Simulation summary

molybdenum disilicide (MoSi2) (I4/mmm), substitutional silver impurity at the silicon site (Ag_Si) by RPBE (remark: not checked against measurements; may not be converged with the cell's size) => formation energy relative to that of Ag's most stable site (extreme Mo-rich limit, where a native defect costs no energy) 0.00 eV, formation energy relative to that of Ag's most stable site (extreme Si-rich limit, where a native defect costs no energy) 3.39 eV, formation energy relative to that of Ag's most stable site (chemical potentials midway between their two extremes) 0.00 eV